Calculated properties

formula & space group & case & functional & remark & result & lab value \\
\hline
alpha-Al2O3 & - & Hf(Al)-F(O), in its lowest form at each charge & HSE06 hybrid DFT & its two charges lie on unlike sites or axes; not checked against measurements & transition level above valence band (+1/0) 6.36 eV; pressure coefficient of the transition level's height above the valence band (+1/0) 28 meV/GPa; pressure coefficient of the transition level's depth below the conduction band (+1/0) 24 meV/GPa & - \\
wurtzite AlN & P63mc, no. 186 & K(Al) defect, net spin 1 μB at charge +1 and 0 μB at charge 0 & DD-r²SCAN & the spin is unsure; may be a broken-symmetry spin state & transition level above valence band (+1/0) 1.73 eV; transition level below conduction band (+1/0) 4.92 eV & - \\
bixbyite Sc2O3 & - & Ta(i) defect & DD-RSH-CAM & a lower state may be missing; spin-orbit coupling matters here, and is left out; less sure for a partly filled d or f shell; an unsure finite-size correction; the host's gap may be too wide; this method missed its lab check & transition level above valence band (+5/+4) 3.57 eV; transition level below conduction band (+5/+4) 3.71 eV & - \\
cubic ordered Mg0.25Zn0.75Se & P-43m, no. 215 & O(i) defect, an ordered alloy & G₀W₀@r²SCAN + r²SCAN relaxation energies & a lower state may be missing; the host's gap may be too narrow; not converged with the cell's size; not checked against measurements & transition level above valence band (+1/0) 0.12 eV; transition level above valence band (0/-2) 2.03 eV & - \\
B1 PbS & - & P(S) defect & r²SCAN+rVV10 with HSE06 band edges + a hydrogenic model with r²SCAN's band mass & spin-orbit coupling matters here, and is left out; this method missed its lab check & transition level above valence band (0/-1) 0.00 eV; transition level below conduction band (0/-1) 0.80 eV & - \\
CuAu-I ordered InGaAs2 & P-4m2 & Te on As's site next to a vacancy of In, an ordered alloy, in its lowest form at each charge & HSE06 hybrid DFT & not checked against measurements & transition level above valence band (-1/-2) 0.45 eV; pressure coefficient of the transition level's height above the valence band (-1/-2) 4 meV/GPa; pressure coefficient of the transition level's depth below the conduction band (-1/-2) 100 meV/GPa & - \\
4H-SiC & P63mc & P on C's site next to Sc on Si's site, on the quasi-cubic site of C and the quasi-cubic site of Si, net spin 1 μB at charge +1 and 0 μB at charge 0 & DD-r²SCAN & - & transition level above valence band (+1/0) 0.47 eV; transition level below conduction band (+1/0) 3.04 eV & - \\
hexagonal BN & - & Be(B) defect, net spin 1 μB at charge 0 and 0 μB at charge -1 & DD-r²SCAN & - & transition level above valence band (0/-1) 1.25 eV; transition level below conduction band (0/-1) 5.49 eV & BN (cubic (zincblende), F-43m): defect level above the valence band = 0.23 eV (single crystal, for Be, acceptor, activation energy from electrical properties); BN (zinc blende, F-43m): defect level above the valence band = 0.3 eV (for Be, acceptor, activation energy, electrical measurements) \\
Ga7AlAs8 & F-43m & Mg on Ga's site, an ordered alloy, on the 24g site with 4 As neighbours at a mean 2.46 Å & r²SCAN with HSE06 band edges + a hydrogenic model with r²SCAN's band mass & spin-orbit coupling matters here, and is left out; this method missed its lab check & transition level above valence band (0/-1) 0.04 eV; transition level below conduction band (0/-1) 1.45 eV & - \\
rutile GeO2 & - & Ni(Ge) defect & DD-RSH-CAM & less sure for a partly filled d or f shell; the host's gap may be too wide; this method missed its lab check & transition level above valence band (+2/+1) 0.65 eV; transition level below conduction band (+2/+1) 4.55 eV; transition level above valence band (+1/-1) 1.02 eV; transition level below conduction band (+1/-1) 4.17 eV; transition level above valence band (-1/-2) 2.83 eV; transition level below conduction band (-1/-2) 2.37 eV & - \\
zincblende ZnTe & - & V(Te) defect, in its lowest form at each charge & HSE06 hybrid DFT & not checked against measurements & transition level above valence band (+2/0) 1.17 eV; pressure coefficient of the transition level's height above the valence band (+2/0) -138 meV/GPa; pressure coefficient of the transition level's depth below the conduction band (+2/0) 248 meV/GPa & - \\
monoclinic ZrO2 & P21/c, no. 14 & Pt(Zr) defect, net spin 1 μB at charge -3 and 0 μB at charge -4, in a metastable form at charge -3 & r2SCAN meta-GGA & it has rearranged away from the named sites; one charge is never the lowest (negative U); this method missed its lab check & transition level above valence band (-3/-4) 2.79 eV; transition level below conduction band (-3/-4) 1.36 eV & - \\